DFT results

Calculations on a Zn atom (bonded to 4 O; 3.94 Å from the defect) at an O vacancy (charge 0; the missing O was bonded to 1 In, 2 Ga and 1 Zn; nearest metals In at 1.2 Å, Ga at 1.7 Å, Ga at 2.3 Å, Zn at 2.6 Å and In at 3.6 Å) in a-InGaZnO$_{4}$ cooled at a rate of 270 × 10¹² K/s with r2SCAN meta-GGA (remark: such values missed their lab check; a learned potential made the glass) yield a C_Q(⁶⁷Zn) of -21.2 MHz and an asymmetry parameter of the nuclear quadrupole interaction of 0.78.